First-principles data

Calculations on Si-N bond scission by aqueous H2SO4 in Si(NH2)3-NHSiH3 (a model cluster for Si3N4) (3 further explicit waters, etchant at 1 mol/L, its parts already together, associative path) with ωB97M-V/SMD//B3LYP-D4 (remark: this method missed its lab check) yield a Gibbs energy of the reactant complex relative to the separated reactants (25 °C) of -37.0 kJ/mol, a Gibbs energy of the first transition state relative to the separated reactants (Si-O forms, 25 °C) of -33.8 kJ/mol, a Gibbs energy of the first intermediate relative to the separated reactants (adduct, 25 °C) of -49.4 kJ/mol, a Gibbs energy of the second intermediate relative to the separated reactants (adduct, 25 °C) of -97.4 kJ/mol, a Gibbs energy of the third transition state relative to the separated reactants (H transfer, 25 °C) of -96.7 kJ/mol and a Gibbs energy of the third intermediate relative to the separated reactants (adduct, 25 °C) of -102.2 kJ/mol. Calculations on the aqueous cleavage of the Si-O bond of SiH-O at a corner of the cage Si4O6, whose other corners bear H (a cluster model of hydrogen silsesquioxane) by HF (3 further explicit waters, etchant at 1 mol/L, associative path) with r2SCAN-D4/SMD//B3LYP-D4 (remark: this method missed its lab check) yield a Gibbs energy of the reactant complex relative to the separated reactants (25 °C) of 30.9 kJ/mol, a Gibbs energy of the first transition state relative to the separated reactants (Si-F forms and H transfer, 25 °C) of 35.1 kJ/mol, a Gibbs energy of the intermediate relative to the separated reactants (adduct, 25 °C) of 19.0 kJ/mol and a Gibbs energy of the product complex relative to the separated reactants (25 °C) of -58.5 kJ/mol. With ωB97M-V/C-PCM//B3LYP-D4, we obtain for the aqueous-phase H2SO5 oxidation of the SiH(SiH3)2-SiH3 cluster model of Si at its Si-Si bond (3 further explicit waters, etchant at 1 mol/L, its parts already together, one-step oxidation) (remark: this method missed its lab check) a Gibbs energy of the reactant complex relative to the separated reactants (25 °C) of 38.3 kJ/mol and a Gibbs energy of the product complex relative to the separated reactants (25 °C) of -456.1 kJ/mol. With LC-ωPBE-D3(BJ)/SMD//B3LYP-D4, we obtain for the aqueous cleavage of the B-O bond of B(OH)2-OSi(OH)3 (a cluster model of borosilicate glass) by water (helped by acetic acid) (3 further explicit waters, etchant at 1 mol/L, associative path) (remark: this method missed its lab check) a Gibbs energy of the reactant complex relative to the separated reactants (25 °C) of 10.3 kJ/mol, a Gibbs energy of the first transition state relative to the separated reactants (B-O forms, 25 °C) of 43.0 kJ/mol, a Gibbs energy of the first intermediate relative to the separated reactants (adduct, 25 °C) of 24.5 kJ/mol, a Gibbs energy of the second intermediate relative to the separated reactants (adduct, 25 °C) of 43.9 kJ/mol, a Gibbs energy of the third transition state relative to the separated reactants (B-O breaks, 25 °C) of 46.2 kJ/mol and a Gibbs energy of the product complex relative to the separated reactants (25 °C) of 15.7 kJ/mol. Calculations on H3PO4-assisted hydrolysis of the Si–N bond in SiH2(NH2)-NHSiH3 (a cluster model of H-rich nitride or polysilazane) in aqueous solution (3 further explicit waters, etchant at 1 mol/L, associative path) with PBE0-D3(BJ)/SMD//B3LYP-D4 (remark: this method missed its lab check) yield a Gibbs energy of the reactant complex relative to the separated reactants (25 °C) of -3.2 kJ/mol, a Gibbs energy of the first transition state relative to the separated reactants (Si-O forms, 25 °C) of 9.8 kJ/mol, a Gibbs energy of the first intermediate relative to the separated reactants (adduct, 25 °C) of -30.3 kJ/mol, a Gibbs energy of the second transition state relative to the separated reactants (2 H transfers, 25 °C) of -4.6 kJ/mol, a Gibbs energy of the second intermediate relative to the separated reactants (adduct, 25 °C) of -41.6 kJ/mol and a Gibbs energy of the third transition state relative to the separated reactants (Si-O forms, 25 °C) of -7.1 kJ/mol. With r2SCAN-D4/SMD//B3LYP-D4, we obtain for Ge–H bond cleavage in Ge(OH)3-H by HF in aqueous solution (3 further explicit waters, etchant at 1 mol/L, associative path) (remark: this method missed its lab check) a Gibbs energy of the reactant complex relative to the separated reactants (25 °C) of 17.2 kJ/mol, a Gibbs energy of the first transition state relative to the separated reactants (Ge-F forms and 2 H transfers, 25 °C) of 34.6 kJ/mol, a Gibbs energy of the intermediate relative to the separated reactants (adduct, 25 °C) of 30.0 kJ/mol, a Gibbs energy of the second transition state relative to the separated reactants (Ge-H breaks and H transfer, 25 °C) of 98.8 kJ/mol and a Gibbs energy of the product complex relative to the separated reactants (25 °C) of -14.6 kJ/mol. Calculations on the aqueous cleavage of the Si-H bond of Si(OSiH3)(SiH3)(OH)-H (a cluster model of silicon with oxygen) by HF (3 further explicit waters, etchant at 1 mol/L, associative path) with r2SCAN-D4/SMD//B3LYP-D4 (remark: this method missed its lab check) yield a Gibbs energy of the reactant complex relative to the separated reactants (25 °C) of 16.8 kJ/mol, a Gibbs energy of the first transition state relative to the separated reactants (Si-F forms and 3 H transfers, 25 °C) of 48.2 kJ/mol, a Gibbs energy of the intermediate relative to the separated reactants (adduct, 25 °C) of 20.7 kJ/mol, a Gibbs energy of the second transition state relative to the separated reactants (Si-H breaks and 3 H transfers, 25 °C) of 49.6 kJ/mol and a Gibbs energy of the product complex relative to the separated reactants (25 °C) of -89.5 kJ/mol. With PBE0-D3(BJ)/SMD//B3LYP-D4, we obtain for acid hydrolysis of the Si–O bond in the SiO2 cluster model Si(OSiH3)F2-OSiH3 by aqueous H3O⁺ (3 further explicit waters, etchant at 1 mol/L, associative path) (remark: this method missed its lab check; probably too high, as the hydronium must stay beside the bond) a Gibbs energy of the reactant complex relative to the separated reactants (25 °C) of 38.9 kJ/mol, a Gibbs energy of the first transition state relative to the separated reactants (Si-O forms, 25 °C) of 76.0 kJ/mol, a Gibbs energy of the first intermediate relative to the separated reactants (adduct, 25 °C) of 70.2 kJ/mol, a Gibbs energy of the second transition state relative to the separated reactants (H transfer, 25 °C) of 77.8 kJ/mol, a Gibbs energy of the second intermediate relative to the separated reactants (adduct, 25 °C) of 78.1 kJ/mol and a Gibbs energy of the third intermediate relative to the separated reactants (adduct, 25 °C) of 77.8 kJ/mol. Calculations on the aqueous cleavage of the Ge-H bond of GeH2(SiH3)-H (a cluster model of SiGe) by OH⁻ (3 further explicit waters, etchant at 1 mol/L, direct path with no adduct) with DLPNO-CCSD(T)/CBS//B3LYP-D4 plus ωB97M-V/SMD solvation (remark: this method missed its lab check) yield a Gibbs energy of the reactant complex relative to the separated reactants (25 °C) of 30.2 kJ/mol, a Gibbs energy of the intermediate relative to the separated reactants (with the bond broken and a new group on the center, 25 °C) of 124.5 kJ/mol, a Gibbs energy of the second transition state relative to the separated reactants (H transfer, 25 °C) of 128.4 kJ/mol and a Gibbs energy of the product complex relative to the separated reactants (25 °C) of 21.7 kJ/mol. With PBE0-D3(BJ)/SMD//B3LYP-D4, we obtain for Sn–O bond cleavage in Sn(OH)3-OSn(OH)3 (a cluster model of SnO2) by OH⁻ in aqueous solution (1 further explicit water, etchant at 1 mol/L, hydrolysis) (remark: this method missed its lab check; includes the metal's uptake of water; the metal may hold too few waters; with so few waters the separated reactants lie too high, so the etchant seems too reactive; forms with a further bridge, which can be much lower, were left out) a Gibbs energy of the reactant complex relative to the separated reactants (25 °C) of -123.7 kJ/mol, a Gibbs energy of the transition state relative to the separated reactants (Sn-O breaks, 25 °C) of -84.7 kJ/mol and a Gibbs energy of the product complex relative to the separated reactants (25 °C) of -90.6 kJ/mol. Calculations on the aqueous cleavage of the Si-N bond of Si(NHSiH3)2F-NHSiH3 (a cluster model of silicon nitride) by HF (3 further explicit waters, etchant at 1 mol/L, associative path) with DLPNO-CCSD(T)/CBS//B3LYP-D4 plus ωB97M-V/SMD solvation (remark: this method missed its lab check) yield a Gibbs energy of the reactant complex relative to the separated reactants (25 °C) of 34.0 kJ/mol, a Gibbs energy of the first transition state relative to the separated reactants (Si-F forms and 2 H transfers, 25 °C) of 57.2 kJ/mol, a Gibbs energy of the first intermediate relative to the separated reactants (adduct, 25 °C) of 40.0 kJ/mol, a Gibbs energy of the second intermediate relative to the separated reactants (adduct, 25 °C) of -6.2 kJ/mol, a Gibbs energy of the third transition state relative to the separated reactants (Si-N breaks, 25 °C) of 3.5 kJ/mol and a Gibbs energy of the product complex relative to the separated reactants (25 °C) of -22.9 kJ/mol. Calculations on the aqueous cleavage of the Si-Si bond of SiH(OH)-SiH2 in the ring SiH(OH)(SiH2)3 (a cluster model of amorphous silicon) by HF2⁻ (3 further explicit waters, etchant at 1 mol/L, associative path) with r2SCAN-D4/SMD//B3LYP-D4 (remark: this method missed its lab check) yield a Gibbs energy of the reactant complex relative to the separated reactants (25 °C) of 15.7 kJ/mol, a Gibbs energy of the first transition state relative to the separated reactants (Si-F forms, 25 °C) of 39.7 kJ/mol, a Gibbs energy of the first intermediate relative to the separated reactants (adduct, 25 °C) of 17.2 kJ/mol, a Gibbs energy of the second transition state relative to the separated reactants (Si-Si breaks, 25 °C) of 23.9 kJ/mol, a Gibbs energy of the second intermediate relative to the separated reactants (with the bond broken and a new group on the center, 25 °C) of -7.9 kJ/mol and a Gibbs energy of the third transition state relative to the separated reactants (2 H transfers, 25 °C) of -8.8 kJ/mol. With ωB97M-V/C-PCM//B3LYP-D4, we obtain for F⁻ attack on Si(OH)3-CH2CH2SiH3 (a cluster representing SiC or SiCO) with Si–C cleavage in water (3 further explicit waters, etchant at 1 mol/L, associative path) (remark: this method missed its lab check) a Gibbs energy of the reactant complex relative to the separated reactants (25 °C) of 5.9 kJ/mol, a Gibbs energy of the first transition state relative to the separated reactants (Si-F forms, 25 °C) of 52.0 kJ/mol, a Gibbs energy of the intermediate relative to the separated reactants (adduct, 25 °C) of 38.7 kJ/mol, a Gibbs energy of the second transition state relative to the separated reactants (Si-C breaks and H transfer, 25 °C) of 161.9 kJ/mol and a Gibbs energy of the product complex relative to the separated reactants (25 °C) of -63.2 kJ/mol. With LC-ωPBE-D3(BJ)/SMD//B3LYP-D4, we obtain for the aqueous cleavage of the Y-O bond of Y(OH)F(H2O)-OY(OH)2(H2O) (a cluster model of Y2O3) by H3PO4 (3 further explicit waters, etchant at 1 mol/L, a path on which the metal first binds the new group) (remark: this method missed its lab check; includes the metal's uptake of water; the metal may hold too few waters; forms with a further bridge, which can be much lower, were left out) a Gibbs energy of the reactant complex relative to the separated reactants (25 °C) of -119.6 kJ/mol, a Gibbs energy of the first transition state relative to the separated reactants (Y-O forms, 25 °C) of -110.7 kJ/mol, a Gibbs energy of the first intermediate relative to the separated reactants (with the bond whole and a new group other than water on the metal, 25 °C) of -150.7 kJ/mol, a Gibbs energy of the second transition state relative to the separated reactants (Y-O forms, 25 °C) of -145.2 kJ/mol, a Gibbs energy of the second intermediate relative to the separated reactants (with the bond whole and a new group other than water on the metal, 25 °C) of -164.8 kJ/mol and a Gibbs energy of the third intermediate relative to the separated reactants (with the bond whole and a new group other than water on the metal, 25 °C) of -144.1 kJ/mol. With ωB97M-V/C-PCM//B3LYP-D4, we obtain for the aqueous cleavage of the Ge-O bond of Ge(OH)3-OGe(OH)3 (a cluster model of GeO2) by OH⁻ (3 further explicit waters, etchant at 1 mol/L, associative path) (remark: this method missed its lab check) a Gibbs energy of the reactant complex relative to the separated reactants (25 °C) of -38.0 kJ/mol, a Gibbs energy of the first transition state relative to the separated reactants (Ge-O forms and H transfer, 25 °C) of -18.8 kJ/mol, a Gibbs energy of the intermediate relative to the separated reactants (adduct, 25 °C) of -52.7 kJ/mol, a Gibbs energy of the second transition state relative to the separated reactants (Ge-O breaks, 25 °C) of -11.9 kJ/mol and a Gibbs energy of the product complex relative to the separated reactants (25 °C) of -27.7 kJ/mol. With r2SCAN-D4/SMD//B3LYP-D4, we obtain for In–O bond cleavage in InF2(H2O)-OIn(OH)2(H2O) (a cluster model of In2O3) by HF2⁻ in aqueous solution (3 further explicit waters, etchant at 1 mol/L, a path on which the metal first binds the new group) (remark: this method missed its lab check; includes the metal's uptake of water; the metal may hold too few waters; forms with a further bridge, which can be much lower, were left out) a Gibbs energy of the reactant complex relative to the separated reactants (25 °C) of -75.1 kJ/mol, a Gibbs energy of the first transition state relative to the separated reactants (In-F forms, 25 °C) of -62.5 kJ/mol, a Gibbs energy of the first intermediate relative to the separated reactants (with the bond whole and a new group other than water on the metal, 25 °C) of -111.4 kJ/mol, a Gibbs energy of the second transition state relative to the separated reactants (In-F forms, 25 °C) of -69.9 kJ/mol, a Gibbs energy of the second intermediate relative to the separated reactants (with the bond whole and a new group other than water on the metal, 25 °C) of -113.5 kJ/mol and a Gibbs energy of the third transition state relative to the separated reactants (In-O breaks, 25 °C) of -68.1 kJ/mol. Calculations on the hydrolytic cleavage of the Si–F bond in Si(OH)F2-F in liquid water (3 further explicit waters, in pure water, associative path) with PBE0-D3(BJ)/SMD//B3LYP-D4 (remark: this method missed its lab check) yield a Gibbs energy of the reactant complex relative to the separated reactants (25 °C) of 5.8 kJ/mol, a Gibbs energy of the first transition state relative to the separated reactants (Si-O forms, 25 °C) of 25.0 kJ/mol, a Gibbs energy of the first intermediate relative to the separated reactants (adduct, 25 °C) of 5.4 kJ/mol, a Gibbs energy of the second intermediate relative to the separated reactants (adduct, 25 °C) of 7.3 kJ/mol, a Gibbs energy of the third transition state relative to the separated reactants (Si-F breaks, 25 °C) of 32.2 kJ/mol and a Gibbs energy of the product complex relative to the separated reactants (25 °C) of 4.2 kJ/mol. Calculations on the aqueous cleavage of the Si-N bond of SiCl(OH)2-NHSiH3 (a cluster model of nitride with leftover Cl) by HF2⁻ (3 further explicit waters, etchant at 1 mol/L) with PBE0-D3(BJ)/SMD//B3LYP-D4 (remark: this method missed its lab check) yield a Gibbs energy of the reactant complex relative to the separated reactants (25 °C) of 4.0 kJ/mol and a Gibbs energy of the product complex relative to the separated reactants (25 °C) of -42.8 kJ/mol. With ωB97M-V/C-PCM//B3LYP-D4, we obtain for splitting of Si(CH3)2F–OSiH3 (a cluster mimicking low-k organosilica) at the Si–O bond by HF under aqueous conditions (3 further explicit waters, etchant at 1 mol/L, associative path) (remark: this method missed its lab check) a Gibbs energy of the reactant complex relative to the separated reactants (25 °C) of 36.2 kJ/mol, a Gibbs energy of the first transition state relative to the separated reactants (Si-F forms and 2 H transfers, 25 °C) of 77.9 kJ/mol, a Gibbs energy of the intermediate relative to the separated reactants (adduct, 25 °C) of 78.2 kJ/mol, a Gibbs energy of the second transition state relative to the separated reactants (Si-O breaks and H transfer, 25 °C) of 78.1 kJ/mol and a Gibbs energy of the product complex relative to the separated reactants (25 °C) of 26.4 kJ/mol. With DLPNO-CCSD(T)/CBS//B3LYP-D4 plus ωB97M-V/SMD solvation, we obtain for the aqueous oxidation of the Si-H bond of SiF3-H by peracetic acid (3 further explicit waters, etchant at 1 mol/L, multistep oxidation) (remark: this method missed its lab check) a Gibbs energy of the reactant complex relative to the separated reactants (25 °C) of 33.3 kJ/mol, a Gibbs energy of the first transition state relative to the separated reactants (Si-O forms and H transfer, 25 °C) of 35.9 kJ/mol, a Gibbs energy of the intermediate relative to the separated reactants (adduct, 25 °C) of 33.0 kJ/mol, a Gibbs energy of the second transition state relative to the separated reactants (H-O forms, Si-H breaks, O-O breaks and H transfer, 25 °C) of 68.2 kJ/mol and a Gibbs energy of the product complex relative to the separated reactants (25 °C) of -440.6 kJ/mol. With LC-ωPBE-D3(BJ)/SMD//B3LYP-D4, we obtain for the aqueous cleavage of the Si-C bond of Si(OH)3-CH2SiH3 (a cluster model of SiC or SiCO) by F⁻ (6 further explicit waters, etchant at 1 mol/L, associative path) (remark: this method missed its lab check) a Gibbs energy of the reactant complex relative to the separated reactants (25 °C) of 2.4 kJ/mol, a Gibbs energy of the first transition state relative to the separated reactants (Si-F forms, 25 °C) of 51.9 kJ/mol, a Gibbs energy of the intermediate relative to the separated reactants (adduct, 25 °C) of 40.5 kJ/mol, a Gibbs energy of the second transition state relative to the separated reactants (Si-C breaks and H transfer, 25 °C) of 145.8 kJ/mol and a Gibbs energy of the product complex relative to the separated reactants (25 °C) of -59.8 kJ/mol. Calculations on the aqueous cleavage of the Si-O bond of Si(CH3)2-O in the ring Si(CH3)2O(SiH2O)2 (a cluster model of a low-k organosilicate) by HF (3 further explicit waters, etchant at 1 mol/L, associative path) with PBE0-D3(BJ)/SMD//B3LYP-D4 (remark: this method missed its lab check) yield a Gibbs energy of the reactant complex relative to the separated reactants (25 °C) of 29.7 kJ/mol, a Gibbs energy of the intermediate relative to the separated reactants (adduct, 25 °C) of 92.1 kJ/mol and a Gibbs energy of the product complex relative to the separated reactants (25 °C) of 5.3 kJ/mol. Calculations on the Ge–H bond-breaking reaction of Ge(SiH3)F2–H, a cluster model for SiGe, with HF2⁻(aq) (3 further explicit waters, etchant at 1 mol/L, associative path) with ωB97M-V/C-PCM//B3LYP-D4 (remark: this method missed its lab check) yield a Gibbs energy of the reactant complex relative to the separated reactants (25 °C) of 8.1 kJ/mol, a Gibbs energy of the first intermediate relative to the separated reactants (adduct, 25 °C) of 7.3 kJ/mol, a Gibbs energy of the second intermediate relative to the separated reactants (adduct, 25 °C) of 64.4 kJ/mol, a Gibbs energy of the third transition state relative to the separated reactants (Ge-H breaks and H transfer, 25 °C) of 102.5 kJ/mol and a Gibbs energy of the product complex relative to the separated reactants (25 °C) of -32.3 kJ/mol. Calculations on the aqueous cleavage of the Sn-O bond of Sn(OH)3-OGa(OH)2(H2O) (a cluster model of an oxide of In, Ga, Zn or Sn, such as IGZO or ITO) by H2O2 (keeping its O-O bond) (3 further explicit waters, etchant at 1 mol/L, a path on which the metal first binds the new group) with ωB97M-V/SMD//B3LYP-D4 (remark: this method missed its lab check; includes the metal's uptake of water; the metal may hold too few waters; forms with a further bridge, which can be much lower, were left out) yield a Gibbs energy of the reactant complex relative to the separated reactants (25 °C) of -59.0 kJ/mol, a Gibbs energy of the first transition state relative to the separated reactants (Sn-O forms, 25 °C) of -9.6 kJ/mol, a Gibbs energy of the first intermediate relative to the separated reactants (with the bond whole and a new group other than water on the metal, 25 °C) of -22.6 kJ/mol, a Gibbs energy of the second transition state relative to the separated reactants (2 H transfers, 25 °C) of -13.1 kJ/mol, a Gibbs energy of the second intermediate relative to the separated reactants (with the bond whole and a new group other than water on the metal, 25 °C) of -63.2 kJ/mol and a Gibbs energy of the third transition state relative to the separated reactants (2 H transfers, 25 °C) of -11.0 kJ/mol. Calculations on the Si-N cleavage reaction in silicon nitride wet etching by aqueous H2PO4⁻ (model cluster Si(NH2)2F-NHSiH3) (3 further explicit waters, etchant at 1 mol/L, associative path) with ωB97M-V/SMD//B3LYP-D4 (remark: this method missed its lab check) yield a Gibbs energy of the reactant complex relative to the separated reactants (25 °C) of 15.6 kJ/mol, a Gibbs energy of the first transition state relative to the separated reactants (Si-O forms and H transfer, 25 °C) of 26.1 kJ/mol, a Gibbs energy of the first intermediate relative to the separated reactants (adduct, 25 °C) of -30.1 kJ/mol, a Gibbs energy of the second transition state relative to the separated reactants (H transfer, 25 °C) of 0.8 kJ/mol and a Gibbs energy of the second intermediate relative to the separated reactants (adduct, 25 °C) of -11.3 kJ/mol. With r2SCAN-D4/SMD//B3LYP-D4, we obtain for F⁻ attack on Si(CH2SiH3)F2-CH2SiH3 (a cluster representing SiC or SiCO) with Si–C cleavage in water (3 further explicit waters, etchant at 1 mol/L, associative path) (remark: this method missed its lab check) a Gibbs energy of the reactant complex relative to the separated reactants (25 °C) of 31.0 kJ/mol, a Gibbs energy of the first transition state relative to the separated reactants (Si-F forms, 25 °C) of 35.5 kJ/mol, a Gibbs energy of the intermediate relative to the separated reactants (adduct, 25 °C) of 18.4 kJ/mol, a Gibbs energy of the second transition state relative to the separated reactants (Si-O forms, Si-C breaks and H transfer, 25 °C) of 146.2 kJ/mol and a Gibbs energy of the product complex relative to the separated reactants (25 °C) of -77.2 kJ/mol. Calculations on the wet chemical oxidation of the Ge-Si bond in SiGe (cluster model Ge(SiH3)(OH)2-SiH3) by HO2⁻ in water (no further explicit waters, etchant at 1 mol/L, multistep oxidation) with DLPNO-CCSD(T)/CBS//B3LYP-D4 plus ωB97M-V/SMD solvation (remark: this method missed its lab check; with so few waters the separated reactants lie too high, so the etchant seems too reactive) yield a Gibbs energy of the reactant complex relative to the separated reactants (25 °C) of -7.7 kJ/mol, a Gibbs energy of the first transition state relative to the separated reactants (Si-O forms, 25 °C) of 5.4 kJ/mol, a Gibbs energy of the first intermediate relative to the separated reactants (with the bond whole, 25 °C) of -40.0 kJ/mol, a Gibbs energy of the second intermediate relative to the separated reactants (with the bond broken and nothing in its place, 25 °C) of -46.5 kJ/mol, a Gibbs energy of the third transition state relative to the separated reactants (Ge-O forms and O-O breaks, 25 °C) of -15.0 kJ/mol and a Gibbs energy of the product complex relative to the separated reactants (25 °C) of -482.0 kJ/mol. With LC-ωPBE-D3(BJ)/SMD//B3LYP-D4, we obtain for the aqueous reaction of water with the AlN model cluster Al(OH)2(H2O)-NHAl(OH)2(H2O) that breaks the Al–N bond (3 further explicit waters, in pure water, hydrolysis) (remark: this method missed its lab check; includes the metal's uptake of water; the metal may hold too few waters; forms with a further bridge, which can be much lower, were left out) a Gibbs energy of the reactant complex relative to the separated reactants (25 °C) of -10.8 kJ/mol, a Gibbs energy of the transition state relative to the separated reactants (Al-N breaks, 25 °C) of 54.6 kJ/mol and a Gibbs energy of the product complex relative to the separated reactants (25 °C) of -47.0 kJ/mol. Calculations on the aqueous oxidation of the Si-Ge bond of SiH2(GeH3)-GeH3 (a cluster model of SiGe) by peracetic acid (3 further explicit waters, etchant at 1 mol/L, one-step oxidation) with ωB97M-V/C-PCM//B3LYP-D4 (remark: this method missed its lab check) yield a Gibbs energy of the reactant complex relative to the separated reactants (25 °C) of 35.5 kJ/mol, a Gibbs energy of the transition state relative to the separated reactants (Si-O forms, Ge-O forms, Si-Ge breaks, O-O breaks and H transfer, 25 °C) of 136.0 kJ/mol and a Gibbs energy of the product complex relative to the separated reactants (25 °C) of -390.1 kJ/mol. Calculations on Si–N bond cleavage in Si(OH)3-NHSi(CH3)3 (a cluster model of SiCN) by OH⁻ in aqueous solution (3 further explicit waters, etchant at 1 mol/L, associative path) with r2SCAN-D4/SMD//B3LYP-D4 (remark: this method missed its lab check) yield a Gibbs energy of the reactant complex relative to the separated reactants (25 °C) of -10.3 kJ/mol, a Gibbs energy of the first transition state relative to the separated reactants (Si-O forms, 25 °C) of 41.1 kJ/mol, a Gibbs energy of the first intermediate relative to the separated reactants (adduct, 25 °C) of 24.4 kJ/mol, a Gibbs energy of the second transition state relative to the separated reactants (H transfer, 25 °C) of 42.7 kJ/mol, a Gibbs energy of the second intermediate relative to the separated reactants (adduct, 25 °C) of 26.6 kJ/mol and a Gibbs energy of the third transition state relative to the separated reactants (Si-N breaks and H transfer, 25 °C) of 29.0 kJ/mol. Calculations on the aqueous cleavage of the Si-C bond of Si(OH)3-CH2OH (a cluster model of a low-k film, as made or after a plasma) by HF2⁻ (3 further explicit waters, etchant at 1 mol/L, associative path) with r2SCAN-D4/SMD//B3LYP-D4 (remark: this method missed its lab check) yield a Gibbs energy of the reactant complex relative to the separated reactants (25 °C) of 1.7 kJ/mol, a Gibbs energy of the first transition state relative to the separated reactants (Si-F forms, 25 °C) of 39.5 kJ/mol, a Gibbs energy of the intermediate relative to the separated reactants (adduct, 25 °C) of 16.6 kJ/mol, a Gibbs energy of the second transition state relative to the separated reactants (Si-C breaks and H transfer, 25 °C) of 121.8 kJ/mol and a Gibbs energy of the product complex relative to the separated reactants (25 °C) of -127.3 kJ/mol. With ωB97M-V/SMD//B3LYP-D4, we obtain for the aqueous oxidation of the Si-Si bond of SiH(GeH3)2-SiH3 (a cluster model of SiGe) by HO2⁻ (3 further explicit waters, etchant at 1 mol/L, multistep oxidation) (remark: this method missed its lab check) a Gibbs energy of the reactant complex relative to the separated reactants (25 °C) of 26.7 kJ/mol, a Gibbs energy of the first transition state relative to the separated reactants (Si-O forms, 25 °C) of 36.2 kJ/mol, a Gibbs energy of the intermediate relative to the separated reactants (with the bond whole, 25 °C) of 17.8 kJ/mol, a Gibbs energy of the second transition state relative to the separated reactants (Si-O forms, Si-Si breaks and O-O breaks, 25 °C) of 55.6 kJ/mol and a Gibbs energy of the product complex relative to the separated reactants (25 °C) of -482.9 kJ/mol.